Simulation summary

[PBEsol + non-self-consistent spin-orbit coupling on rescaled r2SCAN geometries] cubic Ir [Fm3̄m, cubic], freestanding 0.67 nm thick membrane with (111) surface orientation, made, 3 layers of atoms, upper face decorated with ordered oxygen adatoms (7.8 nm⁻²), J ∥ [12̄1], T = 300 K (remark: not checked against measurements; functionals differ widely on its moments): ballistic conductance per width = 12.4 G₀/nm, ballistic conductance per cross-sectional area = 1.45 ×10¹⁵ S/m², ratio to the bulk's ballistic conductance per area = 0.756, ratio to the bulk's conductivity (at the same constant relaxation time) = 0.414, ratio to the clean film's ballistic conductance (along the same crystal direction) = 0.734
[LAK on r2SCAN geometries] amorphous oxide of Ga and Zn in the atomic ratio 2:1, O atom (bonded to 3 Ga; 3.64 Å from the defect) at interstitial H (charge -1; as a hydroxyl; nearest metals Ga at 2.4 Å, Ga at 2.4 Å, Ga at 2.5 Å, Ga at 2.5 Å and Ga at 2.6 Å) (remark: such values missed their lab check; a learned potential made the glass; metals trap two of the electrons, and in HSE06 such forms are almost never as stable as charge +1; the sign means little, as η is near 1): quadrupole coupling C_Q of ¹⁷O = -4.45 MHz